{"formula": "FeCdBiSrO₆", "sg": "R3", "xc": "spin-polarised G₀W₀@r²SCAN", "lowest empty d level relative to the conduction band minimum (G0W0 on top of r²SCAN) [eV]": 0.63}
{"formula": "ferberite (WFeO₄)", "case": "start: r²SCAN", "xc": "spin-polarised G₀W₀@r²SCAN", "lowest empty d level relative to the conduction band minimum (G0W0 on top of r²SCAN) [eV]": 0.00}
{"formula": "FeBiSr₂O₆", "sg": "P2₁/c", "case": "start: r²SCAN", "xc": "spin-polarised G₀W₀@r²SCAN", "lowest empty d level relative to the conduction band minimum (G0W0 on top of r²SCAN) [eV]": 0.06}
{"formula": "Ni₂Mg₅O₈", "sg": "Immm", "case": "start: r²SCAN", "xc": "spin-polarised G₀W₀@r²SCAN", "lowest empty d level relative to the conduction band minimum (G0W0 on top of r²SCAN) [eV]": 0.00}